First-principles data

SiO2 on Si(110), Si dangling bond (backed by three Si, a centre of the Pb family) near the interface, 0.9 Å into the Si from interface 1, total charge 0, reaction: Si• + HF → Si-F + H; r²SCAN+rVV10 + transition-state theory with a kT/h prefactor (remark: one path at one site in one model; the released atom ends up bonded, not free; not checked against measurements); order of magnitude, log10(k/s⁻¹), of the forward rate with zero-point vibrational energy correction at 125 °C 2.9; order of magnitude, log10(k/s⁻¹), of the forward rate with zero-point vibrational energy correction at 400 °C 7.2; log10 of the ZPE-corrected reverse rate constant in s⁻¹ at 125 °C -1.1; log10 of the ZPE-corrected reverse rate constant in s⁻¹ at 400 °C 4.8
a Si dangling bond (backed by three O) near the interface of SiO2 on the polar faces of 4H-SiC, 4.6 Å into the amorphous SiO2 from interface 1, the Si face, (0001), of 4H-SiC against SiO2, total charge 0, reaction: Si-H + HCl → Si-Cl + H2; HSE06 + transition-state theory with a kT/h prefactor (remark: one path at one site in one model; an end point may not be fully relaxed; not checked against measurements); order of magnitude, log10(k/s⁻¹), of the forward rate with zero-point vibrational energy correction at 125 °C -6.6; order of magnitude, log10(k/s⁻¹), of the forward rate with zero-point vibrational energy correction at 400 °C 1.6